{"compound": "wz-CoO(0001) with 5.7 bridging OH nm⁻², as a model of the native oxide on cobalt", "system": "reaction Ru(tmm)(CO)3 → C7H5O3Ru* + H* (by C-H scission, and then H2O leaves to the gas; Ru(tmm)(CO)3 = tricarbonyl(trimethylenemethane)ruthenium) at a full inhibitor layer of ethanol (bound by EtOH + OH* → C2H5O* + H2O; 5.7 per nm²), less one molecule per cell,, A = 1.40 nm², P = 10 Pa", "method": "transition-state theory on rev-vdW-DF2//r2SCAN+rVV10", "remark": "not checked against measurements; other bonds change too; the inhibitors move aside, over an unknown barrier; this method nearly closes the oxide's gap; with estimated vibrations", "E_A (Arrhenius) for volatile product desorption at 250 °C [eV]": 1.14, "log10 k in s⁻¹ for the product desorption step at 250 °C": 5.8}
{"compound": "amorphous SiO2 with 4.1 OH per nm², carrying the product of O-H* + Mo(PhEt)2 → O-Mo(PhEt)(PhEt·H)*", "system": "reaction Mo(PhEt)(PhEt·H)* + H2 → MoH(PhEt)(PhEt·H)* + H* (with that H on an atom that held the fragment, and then MoC16H22 leaves to the gas), 1.45 nm² cell, gas at 10 Pa", "method": "transition-state theory on optB88-vdW//r2SCAN+rVV10", "remark": "not checked against measurements; one patch of a glass that a learned potential made; the precursor's own reaction is doubtful; the slab has a lower form", "E_A (Arrhenius) for volatile product desorption at 250 °C [eV]": 1.55, "log10 k in s⁻¹ for the product desorption step at 250 °C": 4.9}
{"compound": "amorphous HfO2 with 6.7 OH/nm²", "system": "reaction O-H* + HfCl4 → O-HfCl3* + HCl at a full inhibitor layer of pinacolborane (bound by HBpin + H* → BC6H12O2* + H2; 3.3 per nm²), less one molecule per cell,, A = 1.19 nm², P = 10 Pa", "method": "transition-state theory on r2SCAN+rVV10", "remark": "not checked against measurements; one patch of a glass that a learned potential made; the rate leaves out the wait in a deeper state, so may be far too fast; with estimated vibrations", "E_A (Arrhenius) for volatile product desorption at 250 °C [eV]": 0.31, "log10 of the product desorption prefactor in s⁻¹ (250 °C)": 14.2, "log10 k in s⁻¹ for the product desorption step at 250 °C": 11.3}
{"compound": "amorphous WO3 with 4.1 OH/nm² (model of the native oxide on W)", "system": "reaction O-H* + MoO2Cl2 → O-MoO2Cl* + HCl at a full inhibitor layer of trimethoxy(propyl)silane (bound by Si(nPr)(OMe)3 + H* → SiC5H13O2* + CH4O; 2.0 per nm²), less one molecule per cell,, A = 1.46 nm², P = 10 Pa", "method": "transition-state theory on r2SCAN+rVV10", "remark": "not checked against measurements; one patch of a glass that a learned potential made; the separated products may be too high; with estimated vibrations", "E_A (Arrhenius) for volatile product desorption at 400 °C [eV]": 0.35, "log10 of the product desorption prefactor in s⁻¹ (400 °C)": 15.7, "log10 k in s⁻¹ for the product desorption step at 400 °C": 13.1}
{"compound": "bare Cu(111)", "system": "reaction C6H9* + H2O → BuCCH + OH* at a full inhibitor layer of 1-hexyne (bound by BuCCH → C6H9* + ½ H2; 6.1 per nm²), 1.48 nm² cell, gas at 10 Pa", "method": "transition-state theory on r2SCAN+rVV10", "remark": "this method missed its lab check on layers' densities and losses; other bonds change too", "E_A (Arrhenius) for volatile product desorption at 250 °C [eV]": 1.40, "log10 of the product desorption prefactor in s⁻¹ (250 °C)": 19.8, "log10 k in s⁻¹ for the product desorption step at 250 °C": 6.4}
{"compound": "bare Mo(110)", "system": "reaction [C6H5N]H* + InCp → [C6H5N]In* + CpH (InCp = (cyclopentadienyl)indium) at a full inhibitor layer of aniline (bound by aniline → C6H6N* + ½ H2; 2.6 per nm²), 1.54 nm² cell, gas at 10 Pa", "method": "transition-state theory on optB88-vdW//r2SCAN+rVV10", "remark": "not checked against measurements; with estimated vibrations", "E_A (Arrhenius) for volatile product desorption at 250 °C [eV]": 0.67, "log10 k in s⁻¹ for the product desorption step at 250 °C": 10.7}
{"compound": "TiN(111), with a full layer of F in the places of the next N", "system": "reaction F* + Hf(NEtMe)4 → NEtMe* + HfF(NEtMe)3 (Hf(NEtMe)4 = tetrakis(ethylmethylamido)hafnium), 0.93 nm² cell, gas at 10 Pa", "method": "transition-state theory on optB88-vdW//r2SCAN+rVV10", "remark": "not checked against measurements", "E_A (Arrhenius) for volatile product desorption at 250 °C [eV]": 1.00, "log10 k in s⁻¹ for the product desorption step at 250 °C": 8.5}
{"compound": "amorphous MoO3 with 4.1 OH per nm² (a model of molybdenum's native oxide), carrying the product of O-H* + Ru(acac)2(CO)2 → O-Ru(acac)(CO)2* + Hacac", "system": "reaction Ru(acac)(CO)2* + H2 → RuH(CO)2* + Hacac, A = 1.46 nm², P = 10 Pa", "method": "transition-state theory on HSE06-D3(BJ)//r2SCAN+rVV10", "remark": "not checked against measurements; one patch of a glass that a learned potential made; the precursor's own reaction is doubtful", "E_A (Arrhenius) for volatile product desorption at 250 °C [eV]": 0.94, "log10 k in s⁻¹ for the product desorption step at 250 °C": 8.9}
{"compound": "Si0.5Ge0.5(100) with OH on the Si end and H on the Ge end of each dimer, placed on alternate sides of the row", "system": "reaction O-H* + MoF6 → O-MoF5* + HF, A = 1.22 nm², P = 10 Pa", "method": "transition-state theory on optB88-vdW//r2SCAN+rVV10", "remark": "not checked against measurements; one random arrangement of the alloy", "E_A (Arrhenius) for volatile product desorption at 250 °C [eV]": 0.31, "log10 k in s⁻¹ for the product desorption step at 250 °C": 12.4}